Simulation summary

orthorhombic Gd₅Y₃O₁₂ (gadolinium yttrium oxide) [I2₁2₁2₁], (101) slab, GdO₃-terminated, with 2 Gd beneath, from the bulk band edges by r²SCAN -> ionization potential (IP) 4.79 eV
SrYBS4 [P21/m], (010) surface, ending in S over SrYBS2 by r²SCAN -> S surface-atom displacement along the outward normal, referenced to the slab center -0.15 Å
trigonal CuScS₂ (copper scandium sulfide) [P3m1], nitrogen incorporated on the sulfur sublattice (N_S), 1a position (0, 0, 0.62), optimal growth conditions for forming this defect by r²SCAN with HSE06 band edges -> formation energy ΔE_f with the Fermi level at the center of the bandgap 1.34 eV
CsCl-type AlRu, dilute Si solute by r²SCAN (remark: it replaces Al) -> solution energy at the solubility limit -0.02 eV, solute relaxation volume -2.4 Å³ per solute atom
CsCl-type CaPd [Pm-3m], (111) surface, ending in Ca over Pd by r²SCAN -> work function Φ 2.42 eV
hexagonal La₂O₃ [P3̄m1], strontium-nitrogen pair (Sr_La–N_O) by HSE06 (remark: the host may rearrange around N_O–Sr_La(+2); the host may rearrange around N_O–Sr_La(+1)) -> E(2+/+) - E_VBM 1.88 eV, E_CBM - E(2+/+) 3.43 eV
orthorhombic GaAgS₂, gallium on the sulfur site (Ga_S), Wyckoff position 4a (0.1, 0.14, 0.61) by r²SCAN with HSE06 band edges (remark: further charges may be stable) -> E(3+/+) - E_VBM 0.50 eV, E_CBM - E(3+/+) 1.88 eV, E(+/0) - E_VBM 1.31 eV, E_CBM - E(+/0) 1.07 eV, E(0/−) - E_VBM 1.94 eV, E_CBM - E(0/−) 0.44 eV
Ba2BiSbO6 [C2/m], Bi on Ba's site by r²SCAN with HSE06 band edges (remark: further charges may be stable) -> 0–0 transition energy for hole capture starting from charge state 0 2.04 eV, Franck–Condon shift for hole capture at charge 0 1.65 eV, mean phonon energy of the q → q + 1 hole-capture transition with q = 0 26 meV, Huang–Rhys factor S (lower bound, hole capture, q = 0) 62.3, classical hole capture barrier (q = 0) 0.02 eV
tetragonal Mo₂FeB₂ (molybdenum iron boride) [P4/mbm], (100) slab, terminated by a half layer of Fe, with B beneath by r²SCAN -> surface energy γ 3.30 J/m2
orthorhombic Al₂Ga₂As₂O₉ [Pbam], germanium incorporated on the arsenic sublattice (Ge_As) by r²SCAN with HSE06 band edges -> emission FWHM at room temperature for electron capture in charge state 0 0.77 eV
rutile-type PdF₂, (102) slab, F-terminated, with Pd beneath, from the bulk band edges by r²SCAN -> conduction band minimum below the vacuum level 5.34 eV
orthorhombic Ca₂HfS₄ (calcium hafnium sulfide) [Cmmm], (010) slab, S-terminated, with 2 Ca beneath, from the bulk band edges by HSE06 -> ionization potential (IP) 5.76 eV